1. aluminium nitride (AlN) (F-43m, cubic), (110) face, 6.2 Å film: HSE calculated E_g 3.75 eV [experiment: bulk AlN (zincblende, F-43m): band gap = 5.4 eV (indirect)]
2. Zn5SSe3Te (Imm2, orthorhombic), point defect V_{Zn}^{×} (site 2 of 5), 30-atom cell: GGA-PBE calculated widest band gap in the vicinity of the Fermi level 0.718 eV, calculated energy gap between occupied and unoccupied states 0.718 eV